First-principles data

When the reaction SiH2CH2CHCH2* → CH2CHCH2* + SiH2* on Ni-terminated δ-Ni2Si(100) (axes b < a < c) is calculated with harmonic transition-state theory on RPBE//rev-vdW-DF2, the log10(k$_{f}$/s⁻¹) at 200 °C is 0.8, the log10(k$_{f}$/s⁻¹) at 300 °C is 3.0, the log10(k$_{f}$/s⁻¹) at 400 °C is 4.6 and the 300 °C reverse rate constant per site at unit coverages, log10(k/s⁻¹) is 5.5.
We ran harmonic transition-state theory on optB88-vdW//rev-vdW-DF2 on the reaction SiH2Cl2* → SiH2Cl* + Cl* on Si-terminated CoSi2(111) (remark: the same calculation in rev-vdW-DF2 missed its lab check on barriers) and found that its log10(k$_{f}$/s⁻¹) at 200 °C is 3.0, its log10(k$_{f}$/s⁻¹) at 300 °C is 4.5, its log10(k$_{f}$/s⁻¹) at 400 °C is 5.6, its 300 °C reverse rate constant per site at unit coverages, log10(k/s⁻¹) is 0.1 and its common logarithm of the reaction probability per molecule striking the surface from the gas at 300 °C is -7.7.
We ran harmonic transition-state theory on rev-vdW-DF2 on SiH$_{3}$SiH$_{2}$* → SiH$_{3}$* + SiH$_{2}$* on Si-terminated NbSi$_{2}$(10-12) (remark: this method missed its lab check on barriers; the surface itself rearranges; the barrier may be far too high, as the path may not begin at the reactant's lowest pose) and found that its log10(k$_{f}$/s⁻¹) at 200 °C is 4.1, its log10(k$_{f}$/s⁻¹) at 300 °C is 5.8, its log10(k$_{f}$/s⁻¹) at 400 °C is 6.9 and its 300 °C reverse rate constant per site at unit coverages, log10(k/s⁻¹) is 2.9.
We ran harmonic transition-state theory on optB88-vdW//rev-vdW-DF2 on the reaction Al(hfac)I2* → Al(hfac)I* + I* on Al-terminated θ-CuAl2(001) (hfac: hexafluoroacetylacetonate) (remark: the same calculation in rev-vdW-DF2 missed its lab check on barriers; an adsorbate has partly split; an earlier saddle may be higher) and found that its log10(k$_{f}$/s⁻¹) at 200 °C is 12.4, its log10(k$_{f}$/s⁻¹) at 300 °C is 12.3 and its log10(k$_{f}$/s⁻¹) at 400 °C is 12.3.
When splitting of chemisorbed CH$_{2}$N into adsorbed CH$_{2}$ and a nitrogen adatom on Al-terminated RuAl(100) is calculated with harmonic transition-state theory on r²SCAN+rVV10//rev-vdW-DF2 (remark: the same calculation in rev-vdW-DF2 missed its lab check on barriers), the log10(k$_{f}$/s⁻¹) at 200 °C is -6.2, the log10(k$_{f}$/s⁻¹) at 300 °C is -2.9, the log10(k$_{f}$/s⁻¹) at 400 °C is -0.6 and the 300 °C reverse rate constant per site at unit coverages, log10(k/s⁻¹) is -0.7.
We ran harmonic transition-state theory on optB88-vdW//rev-vdW-DF2 on the reaction CH3C(CH)C(CH2)CH3* → CH3C(C)C(CH2)CH3* + H* on Ru(10-15) (remark: the same calculation in rev-vdW-DF2 missed its lab check on barriers) and found that its log10(k$_{f}$/s⁻¹) at 200 °C is 11.7, its log10(k$_{f}$/s⁻¹) at 300 °C is 12.0, its log10(k$_{f}$/s⁻¹) at 400 °C is 12.2 and its 300 °C reverse rate constant per site at unit coverages, log10(k/s⁻¹) is 4.7.
When the reaction CHCCH* → CHC* + CH* on Si-terminated TaSi2(10-12) is calculated with harmonic transition-state theory on r²SCAN+rVV10//rev-vdW-DF2 (remark: the same calculation in rev-vdW-DF2 missed its lab check on barriers; the surface itself rearranges), the log10(k$_{f}$/s⁻¹) at 200 °C is 0.9, the log10(k$_{f}$/s⁻¹) at 300 °C is 3.0, the log10(k$_{f}$/s⁻¹) at 400 °C is 4.5 and the 300 °C reverse rate constant per site at unit coverages, log10(k/s⁻¹) is 0.1.
When the elementary step CH$_{2}$N* + * → HCN* + H* on Cu(111) is calculated with harmonic transition-state theory on optB88-vdW//rev-vdW-DF2 (remark: the same calculation in rev-vdW-DF2 missed its lab check on barriers), the log10(k$_{f}$/s⁻¹) at 200 °C is 2.3, the log10(k$_{f}$/s⁻¹) at 300 °C is 4.3, the log10(k$_{f}$/s⁻¹) at 400 °C is 5.8 and the 300 °C reverse rate constant per site at unit coverages, log10(k/s⁻¹) is 7.2.
We ran harmonic transition-state theory on RPBE//rev-vdW-DF2 on the elementary step WOCl$_{4}$* + B* → WOCl$_{3}$* + BCl* on W(110) (remark: the barrier may be far too high, as the path may not begin at the reactant's lowest pose) and found that its log10 k$_{fwd}$ (s⁻¹ per site, unit coverages) at 200 °C is 5.6, its log10 k$_{fwd}$ (s⁻¹ per site, unit coverages) at 300 °C is 6.9, its log10 k$_{fwd}$ (s⁻¹ per site, unit coverages) at 400 °C is 7.7 and its 300 °C reverse rate constant per site at unit coverages, log10(k/s⁻¹) is -3.6.
We ran harmonic transition-state theory on optB88-vdW//rev-vdW-DF2 on the surface reaction MoO$_{2}$Br$_{2}$* + SiH$_{3}$* ⟶ MoO$_{2}$Br* + SiH$_{3}$Br* on the Si-terminated tetragonal MoSi$_{2}$(112) slab (remark: the same calculation in rev-vdW-DF2 missed its lab check on barriers) and found that its log10 k$_{fwd}$ (s⁻¹ per site, unit coverages) at 200 °C is 0.7, its log10 k$_{fwd}$ (s⁻¹ per site, unit coverages) at 300 °C is 2.7 and its log10 k$_{fwd}$ (s⁻¹ per site, unit coverages) at 400 °C is 4.1.
We ran harmonic transition-state theory on optB88-vdW//rev-vdW-DF2 on the reaction CHCHCHCCCHO* → CCHCHCCCHO* + H* on Rh(211) (remark: the same calculation in rev-vdW-DF2 missed its lab check on barriers) and found that its log10(k$_{f}$/s⁻¹) at 200 °C is 9.0, its log10(k$_{f}$/s⁻¹) at 300 °C is 9.7, its log10(k$_{f}$/s⁻¹) at 400 °C is 10.3 and its 300 °C reverse rate constant per site at unit coverages, log10(k/s⁻¹) is 6.0.
We ran harmonic transition-state theory on optB88-vdW//rev-vdW-DF2 on the reaction Mo(CH2CHCH2)Cp(CO)2* + O* → Mo(CH2CHCH2)Cp(CO)* + CO2* on Mo(110) (remark: the same calculation in rev-vdW-DF2 missed its lab check on barriers) and found that its log10 k$_{fwd}$ (s⁻¹ per site, unit coverages) at 200 °C is -6.5, its log10 k$_{fwd}$ (s⁻¹ per site, unit coverages) at 300 °C is -3.0, its log10 k$_{fwd}$ (s⁻¹ per site, unit coverages) at 400 °C is -0.6 and its 300 °C reverse rate constant per site at unit coverages, log10(k/s⁻¹) is 9.3.
We ran harmonic transition-state theory on rev-vdW-DF2 on splitting of chemisorbed SiF$_{3}$ into adsorbed SiF$_{2}$ and a fluorine adatom on Si-terminated Mo$_{5}$Si$_{3}$(110) (remark: this method missed its lab check on barriers) and found that its log10(k$_{f}$/s⁻¹) at 200 °C is 6.8, its log10(k$_{f}$/s⁻¹) at 300 °C is 7.9, its log10(k$_{f}$/s⁻¹) at 400 °C is 8.6 and its 300 °C reverse rate constant per site at unit coverages, log10(k/s⁻¹) is 9.3.
When the formation of N* and O* from NO* on the Si-terminated (021) plane of C49-type TiSi$_{2}$ (axis convention a < c < b) is calculated with harmonic transition-state theory on optB88-vdW//rev-vdW-DF2 (remark: the same calculation in rev-vdW-DF2 missed its lab check on barriers; the surface itself rearranges), the log10(k$_{f}$/s⁻¹) at 200 °C is 13.0, the log10(k$_{f}$/s⁻¹) at 300 °C is 13.0, the log10(k$_{f}$/s⁻¹) at 400 °C is 13.1 and the 300 °C reverse rate constant per site at unit coverages, log10(k/s⁻¹) is -16.6.
When the reaction Al(CH3CH(CH2)CH3)(iPr-amd)* → Al(iPr-amd)* + CH3CH(CH2)CH3* on Al/Ni-terminated NiAl(110) (iPr-amd: N,N'-diisopropylacetamidinate) is calculated with harmonic transition-state theory on rev-vdW-DF2 (remark: this method missed its lab check on barriers), the log10(k$_{f}$/s⁻¹) at 200 °C is 6.7, the log10(k$_{f}$/s⁻¹) at 300 °C is 8.0, the log10(k$_{f}$/s⁻¹) at 400 °C is 8.9 and the 300 °C reverse rate constant per site at unit coverages, log10(k/s⁻¹) is 9.6.
We ran harmonic transition-state theory on r²SCAN+rVV10//rev-vdW-DF2 on the loss of one Cl atom from adsorbed AlClI$_{2}$ to the Al/Rh-terminated RhAl(110) surface, leaving AlI$_{2}$* and Cl* (remark: the same calculation in rev-vdW-DF2 missed its lab check on barriers; a pose with a barely broken bond is lower; the saddle has no imaginary mode on a rigid slab) and found that its log10(k$_{f}$/s⁻¹) at 200 °C is 11.7, its log10(k$_{f}$/s⁻¹) at 300 °C is 11.8, its log10(k$_{f}$/s⁻¹) at 400 °C is 11.9 and its 300 °C reverse rate constant per site at unit coverages, log10(k/s⁻¹) is 11.5.
When Si(CH₃)₂(ads) → SiCH₃(ads) + CH₃(ads) on Co(0001) is calculated with harmonic transition-state theory on r²SCAN+rVV10//rev-vdW-DF2 (remark: the same calculation in rev-vdW-DF2 missed its lab check on barriers), the log10(k$_{f}$/s⁻¹) at 200 °C is 5.6, the log10(k$_{f}$/s⁻¹) at 300 °C is 6.8, the log10(k$_{f}$/s⁻¹) at 400 °C is 7.6 and the 300 °C reverse rate constant per site at unit coverages, log10(k/s⁻¹) is 6.3.
We ran harmonic transition-state theory on RPBE//rev-vdW-DF2 on the dissociation of adsorbed C$_{2}$H$_{6}$ into 2 adsorbed CH$_{3}$ on Si-terminated IrSi(011) (lattice parameters b < a < c) (remark: the reactant is unbound in this method, so this means little) and found that its log10(k$_{f}$/s⁻¹) at 200 °C is -8.8, its log10(k$_{f}$/s⁻¹) at 300 °C is -5.0 and its log10(k$_{f}$/s⁻¹) at 400 °C is -2.3.
When Cl loss from SiH$_{2}$Cl* to give SiH$_{2}$* and Cl* on the Si-terminated (210) facet of TiSi (axis convention b < c < a) is calculated with harmonic transition-state theory on optB88-vdW//rev-vdW-DF2 (remark: the same calculation in rev-vdW-DF2 missed its lab check on barriers), the log10(k$_{f}$/s⁻¹) at 200 °C is 12.3, the log10(k$_{f}$/s⁻¹) at 300 °C is 12.4, the log10(k$_{f}$/s⁻¹) at 400 °C is 12.5 and the 300 °C reverse rate constant per site at unit coverages, log10(k/s⁻¹) is 10.6.
When cyclo[CH$_{2}$CHCHCHCHCH]* decomposition to C$_{6}$H$_{6}$* and adsorbed atomic hydrogen on the (211) surface of iridium is calculated with harmonic transition-state theory on r²SCAN+rVV10//rev-vdW-DF2 (remark: the same calculation in rev-vdW-DF2 missed its lab check on barriers), the log10(k$_{f}$/s⁻¹) at 200 °C is 7.8, the log10(k$_{f}$/s⁻¹) at 300 °C is 8.9, the log10(k$_{f}$/s⁻¹) at 400 °C is 9.7 and the 300 °C reverse rate constant per site at unit coverages, log10(k/s⁻¹) is 2.4.
We ran harmonic transition-state theory on rev-vdW-DF2 on the reaction Al(CH3CH(CH2)CH3)3I* + TiI3* → Al(CH3CH(CH2)CH3)2I* + Ti(CH3CH(CH2)CH3)I3* on Al-terminated γ-TiAl(110) (remark: this method missed its lab check on barriers) and found that its log10 k$_{fwd}$ (s⁻¹ per site, unit coverages) at 200 °C is -0.4, its log10 k$_{fwd}$ (s⁻¹ per site, unit coverages) at 300 °C is 1.8, its log10 k$_{fwd}$ (s⁻¹ per site, unit coverages) at 400 °C is 3.2 and its 300 °C reverse rate constant per site at unit coverages, log10(k/s⁻¹) is 0.2.
We ran harmonic transition-state theory on r²SCAN+rVV10//rev-vdW-DF2 on H$_{2}$* + Cl* → HCl* + H* on the aluminum-terminated (110) surface of Al$_{3}$Ta (remark: the same calculation in rev-vdW-DF2 missed its lab check on barriers) and found that its log10 k$_{fwd}$ (s⁻¹ per site, unit coverages) at 200 °C is -4.7, its log10 k$_{fwd}$ (s⁻¹ per site, unit coverages) at 300 °C is -2.1, its log10 k$_{fwd}$ (s⁻¹ per site, unit coverages) at 400 °C is -0.3 and its 300 °C reverse rate constant per site at unit coverages, log10(k/s⁻¹) is 12.5.
When the reaction AlCpI2* → AlI2* + (Cp)* on Al-terminated Al3Ti(110) is calculated with harmonic transition-state theory on r²SCAN+rVV10//rev-vdW-DF2 (remark: the same calculation in rev-vdW-DF2 missed its lab check on barriers), the log10(k$_{f}$/s⁻¹) at 200 °C is 7.7, the log10(k$_{f}$/s⁻¹) at 300 °C is 8.6, the log10(k$_{f}$/s⁻¹) at 400 °C is 9.2, the 300 °C reverse rate constant per site at unit coverages, log10(k/s⁻¹) is 9.2 and the common logarithm of the reaction probability per molecule striking the surface from the gas at 300 °C is 0.0.
We ran harmonic transition-state theory on r²SCAN+rVV10//rev-vdW-DF2 on the reaction SiI2* → SiI* + I* on Si-terminated ZrSi2(021) (axes c < a < b) (remark: the same calculation in rev-vdW-DF2 missed its lab check on barriers) and found that its log10(k$_{f}$/s⁻¹) at 200 °C is 11.4, its log10(k$_{f}$/s⁻¹) at 300 °C is 11.6, its log10(k$_{f}$/s⁻¹) at 400 °C is 11.7, its 300 °C reverse rate constant per site at unit coverages, log10(k/s⁻¹) is 1.2 and its common logarithm of the reaction probability per molecule striking the surface from the gas at 300 °C is 0.0.